Calculated properties

At the PET-MAD (a learned potential) level, Si migration along O-Si⁴⁺-O at a thick Si(001)/SiO<sub>2</sub> interface under +0.7% strain (model A, around site 18, Si-O-Si angles 136° and 129°) shows a formation energy relative to the atom in crystalline Si of 4.09 eV and a migration barrier of 1.05 eV.

According to PET-MAD (a learned potential), Ge hopping along Si⁴⁺-O-Si⁴⁺ in amorphous SiO2 with an oxygen vacancy (across 46: Si-O-Si 166°) at +4.0% strain has a formation energy relative to the atom in crystalline Si of 1.64 eV and an energy change in the hop of 0.335 eV.

According to HSE, the As jump between two O neighbors of Si⁴⁺ in Si(111)/SiO<sub>2</sub> interface model A (site 8, Si-O-Si bond angles of 131° and 117°) has a formation energy relative to the atom in crystalline Si of 3.77 eV, an energy change in the hop of -0.552 eV and a migration barrier of 0.142 eV.